Simulation summary

Formula	Case	Theory	Remark	Result
OH adsorbed on α-cristobalite SiO2(101) with 2.4 OSiMe3 and 2.4 OH per nm²	0.61 intact molecules per nm²	RPBE-D3//r²SCAN+rVV10	not checked against measurements; one of several forms of this termination; at best metastable, as a reacted form is lower in r2SCAN+rVV10	electronic adsorption energy ΔE$_{ads}$, exothermic negative -0.53 eV
Mo((CH3)3CN)2(N(CH3)2)2 adsorbed on Mo(110) precovered with 14.3 Si per nm²	1.75 nm² cell	RPBE//rev-vdW-DF2	the same calculation in rev-vdW-DF2 missed its lab check on clean surfaces; an adsorbed state may be short-lived	adsorbate binding energy (negative = attractive) 0.73 eV; change in adsorption energy relative to the clean surface (positive = weaker binding) 1.16 eV